Computed values

formula	system	method	remark	result
Ir-rich APB on (1 1 1) with R = 1/2[1 -1 1] in CsCl-type IrAl	-	PBEsol + Landauer transport	the same calculation in r2SCAN missed its lab check on pure metals' clean boundaries; may not be converged	specific resistance 4.26 fΩ m²; mean electron reflection probability 58.2 %; Landauer conductance per area 0.1367 ×10¹⁵ S/m²
7 atomic layers of Ti-terminated rocksalt TiN(111) between MnP-type NiSi(010) leads	stack listed bottom to top, 4:15:4 surface unit cells, maximum strain 3.7%, twist between close-packed rows of successive crystals 5° then 5°	r2SCAN + Landauer transport	this method missed its lab check on sharp joins of pure metals; an idealized interface	specific resistance 3.93 fΩ m²; mean electron reflection probability 69.0 %; Landauer conductance per area 0.1756 ×10¹⁵ S/m²
C54 TiSi2(001) / Si-terminated fluorite NiSi2(111) junction	lowermost crystal listed first, lattice-matched at 7:12 surface cells with up to 2.5% strain, close-packed rows rotated in plane by 18° from the preceding crystal's, axes a, b, c in order of increasing length	PBEsol + Landauer transport	the same calculation in r2SCAN missed its lab check on sharp joins of pure metals; an idealized interface	specific resistance 2.69 fΩ m²; mean electron reflection probability (incident from the lower TiSi2) 55.7 %; mean electron reflection probability (incident from the upper NiSi2) 66.1 %; Landauer conductance per area 0.2262 ×10¹⁵ S/m²
the Σ3 (11-1)/(-1-15)[1-10] asymmetric tilt grain boundary in CsCl-type RhAl	-	r2SCAN + Landauer transport	this method missed its lab check on pure metals' clean boundaries; may not be converged	specific resistance 3.97 fΩ m²; mean electron reflection probability (incident from the (11-1) grain) 61.9 %; mean electron reflection probability (incident from the (-1-15) grain) 65.0 %; Landauer conductance per area 0.1598 ×10¹⁵ S/m²